Computed values

Crystal; Symmetry; Functional; Bulk modulus [GPa]
tetragonal IrPt8; #139; PET-MAD-S 1.6 (machine-learned potential); 231
rhombohedral SbP3; #146; PET-OMat-S (machine-learned potential); 26
orthorhombic CaMgGe4O10; #26; rigid-ion Morse (force field); 168
K3H2Cl; P-3m1; SevenNet-0 (machine-learned potential); 16
monoclinic CoPtSe4; #10; optPBE-vdW; 55
monoclinic HfTaNbWC4; #8; GGA-PBEsol; 326
monoclinic NbMoWPt2Si6; #8; GGA-PBEsol; 202
monoclinic In8N4P2SbAs; #8; PET-OMAD-S (machine-learned potential); 76
monoclinic TaNb4Se2S2; #12; GGA-PBEsol; 137
monoclinic Rb2CdZn2S4; #12; PET-OMat-S+D3(BJ) (machine-learned potential); 35
rhombohedral Sc2AsSe; #166; MACE-MPA-0 (machine-learned potential); 72
tetragonal MnFe3CoNi; #99; MEAM (force field); 178